Calculated properties

| Formula | Case | Theory | Remark | ΔE_ads relative to the clean surface (positive = weaker adsorption) [eV] |
|---|---|---|---|---|
| HCOO on Ir(111) with 1.9 hfac nm⁻² preadsorbed | 1.61 nm² cell, hfac: hexafluoroacetylacetonate | rev-vdW-DF2 | this method missed its lab check on clean surfaces; the clean surface's cell may differ in width | -0.02 |
| Al(CH3CH(CH2)CH3)3 adsorbed on Al/Sc-terminated Al3Sc(111) precovered with 2.5 (Cp) per nm² | supercell area of 2.03 nm² | r2SCAN+rVV10//rev-vdW-DF2 | the same calculation in rev-vdW-DF2 missed its lab check on clean surfaces; it binds differently on the clean surface | 0.48 |
| MoF5 adsorbed on Mo(110) precovered with 14.3 Zn per nm² | 1.12 nm² cell | RPBE//rev-vdW-DF2 | the same calculation in rev-vdW-DF2 missed its lab check on clean surfaces; an adsorbed state may be short-lived; it may split as it lands | 2.64 |
| HCOO adsorbed on the Rh(211) surface with 1.7 preadsorbed acetylacetonate ligands per nm² | 1.78 nm² cell, acac: acetylacetonate | rev-vdW-DF2 | this method missed its lab check on clean surfaces; the clean surface's cell may differ in width | 0.00 |
| Co(iPr-amd)2 adsorbed on Si-terminated CoSi2(111) precovered with 2.0 N(CH3)2 per nm² | 1.49 nm² cell, iPr-amd: N,N'-diisopropylacetamidinate | r2SCAN+rVV10//rev-vdW-DF2 | the same calculation in rev-vdW-DF2 missed its lab check on clean surfaces; may be bound too weakly, as this method favours another spin; it binds differently on the clean surface | 1.74 |
| AlH(CH3) adsorbate on Al-terminated Al3Ti(110) bearing 10.0 Cl atoms nm⁻² | supercell area of 1.4 nm² | RPBE//rev-vdW-DF2 | the same calculation in rev-vdW-DF2 missed its lab check on clean surfaces; the surface itself rearranges; the layer rearranges into a lower form than its reference; an adsorbed state may be short-lived; may include a further rebuilding of the surface; it binds differently on the clean surface | 0.38 |
| Si3H8 adsorbed on Ru/Si-terminated CsCl-type RuSi(110) precovered with 14.4 Si per nm² | 0.97 nm² cell | r2SCAN+rVV10//rev-vdW-DF2 | the same calculation in rev-vdW-DF2 missed its lab check on clean surfaces; an adsorbate has partly split; it may split as it lands; the clean surface was searched harder than the layer; it binds differently on the clean surface | 3.72 |
| AlH(CH3)2 adsorbed on the CH3-precovered (7.9 nm⁻²), Al/Rh-terminated RhAl(110) surface | supercell area of 1.01 nm² | r2SCAN+rVV10//rev-vdW-DF2 | the same calculation in rev-vdW-DF2 missed its lab check on clean surfaces; a bond is so stretched that an adsorbate may be little more than its pieces; it binds differently on the clean surface | 2.10 |